formula; symmetry; system; method; calculated band gap [eV]
ordered Mg0.5Zn0.5Sc; #99; (110) face, 6.6 Å film; GGA-PBEsol; 0.0
Pt2Cu3; #84; -; optPBE-vdW; 0.0
Pt8Pd; -; (110)-cut slab, about 12 Å thick ({100} on the underlying cubic axes), with Ni for the outermost Pt; HSE06 hybrid DFT; 0.0
Zr3NbC2N2; #166; (11-20) face, 8.1 Å film; vdW-DF; 0.0
Ca5MgTeS5; Cm; -; PBE0; 3.8
V7Fe6; #166; -; GGA-PBEsol; 0.0
Ta3TeI7; #186; isolated sheet, 1 layer; HSE06+D3(BJ); 1.4
Ti2O3; -; (11-20)-cut slab, about 8 Å thick, with S for the outermost O; r2SCAN meta-GGA; 0.0